Q: What does HSE06 hybrid DFT give for Fe substituting for Cr in VCr4Al [F-43m] (1 in 16)?
A: The near-Fermi-level density of states (DOS, window half-width ≈ 0.4 eV) is 0.364 states/eV per atom.

Q: What does SevenNet-l3i5 (machine-learned potential) give for a (10-11)-oriented surface of Ga8 Mg1 Ni6 [R-3] (film 11.2 angstroms in thickness)?
A: The surface energy σ is 1.20 J/m^2.

Q: What does DFT (PBEsol) give for a neutral Si-on-Ni antisite in MnP-type NiSi [Pnma] (32-atom cell)?
A: The near-Fermi-level density of states (DOS, window half-width ≈ 0.4 eV) is 0.332 states/eV per atom.

Q: What does DFT (PBEsol) give for the neutral V_Se defect (3-fold site) in Sc1 Se8 Zr4 [R-3m] (supercell size: 26 atoms)?
A: The near-Fermi-level density of states (DOS, window half-width ≈ 0.4 eV) is 0.522 states/eV per atom.